* rock salt tin monotelluride (Fm3̄m, cubic), (110) surface plane, film 11.3 angstroms in thickness: PBE E_surf 0.3 J/m^2
* CaCuAlSb2 (P3m1), (11-20) surface, 4.4 Å film: PBEsol E_surf 0.5 J/m^2
* Hf₂TaC₃ (Immm, orthorhombic), (001) surface plane, film 14.5 angstroms in thickness: r2SCAN E_surf 3.6 J/m^2
* Pb₂SSe (P2/m, monoclinic), (110) surface plane, film 3.7 angstroms in thickness: PET-OMat-S (machine-learned potential) E_surf 0.4 J/m^2